Within DFT-PBEsol, the band of the antisymmetric C-H stretch of CH3 bonded to N (the lower in wavenumber of 2 such; 2 modes per cell) at the reacting site after the step SiMe2(NMe2)2 → SiMe2(NMe2)* + NMe2* on bare α-Al2O3(0001) (1.4 nm² cell) (remark: not checked against measurements; other bonds also changed, which the equation doesn't show; the product may have lower forms; rough, from few k-points) is found to have an infrared intensity (per cell, summed over both in-plane directions) of 29 km/mol.